When Co solute in Ni3Si (No. 221) (element-rich limits at μi = μi(pure element) or where a vacancy formation energy reaches zero, other compounds neglected) is calculated with DFT (r2SCAN) (remark: this method missed its lab check; this route is in doubt), the Ni-rich equilibrium activation enthalpy of diffusion via V_Ni, with its most stable site as the zero of energy is 2.69 eV and the Si-rich equilibrium activation enthalpy of diffusion via V_Ni, with its most stable site as the zero of energy is 2.11 eV.
When dissolved Cu in Ni2Si (Pnma) (rich limits set by the pure elements or spontaneous vacancies, ignoring other compounds) is calculated with PBEsol on r2SCAN geometries (remark: the same calculation in r2SCAN missed its lab check), the Ni-rich equilibrium activation enthalpy of diffusion via V_Ni, with its most stable site as the zero of energy is 3.56 eV and the Si-rich equilibrium activation enthalpy of diffusion via V_Ni, with its most stable site as the zero of energy is 1.50 eV.
We ran optB86b-vdW on r2SCAN geometries on dissolved Bi in Ni2Al3 (P-3m1) (rich limits set by the pure elements or spontaneous vacancies, ignoring other compounds) (remark: the same calculation in r2SCAN missed its lab check; this route is in doubt) and found that its Ni-rich equilibrium activation enthalpy of diffusion via V_Ni, with its most stable site as the zero of energy is 6.64 eV, its Ni-rich equilibrium activation enthalpy of diffusion via V_Al, with its most stable site as the zero of energy is 2.40 eV, its Al-rich equilibrium activation enthalpy of diffusion via V_Ni, with its most stable site as the zero of energy is 2.52 eV and its Al-rich equilibrium activation enthalpy of diffusion via V_Al, with its most stable site as the zero of energy is 3.42 eV.
When dissolved W in NiSi2 (Fm-3m) (rich limits set by the pure elements or spontaneous vacancies, ignoring other compounds) is calculated with DFT (r2SCAN) (remark: this method missed its lab check), the Ni-rich equilibrium activation enthalpy of diffusion via V_Ni, with its most stable site as the zero of energy is 5.54 eV and the Si-rich equilibrium activation enthalpy of diffusion via V_Ni, with its most stable site as the zero of energy is 4.96 eV.